Computed values

| Crystal | System | Method | Minimum H-Ru distance from the solute [Å] | Minimum H-Al distance from the solute [Å] | QTAIM charge of the H solute [e] | Volume of the Voronoi polyhedron around the H solute [Å3] |
|---|---|---|---|---|---|---|
| interstitial H at the Σ7 (321)[-111] symmetric tilt grain boundary in CsCl-type RuAl | optimal segregation site, A = 1.00 nm² per solute atom | r2SCAN | 1.74 | 1.93 | -0.43 | 9.4 |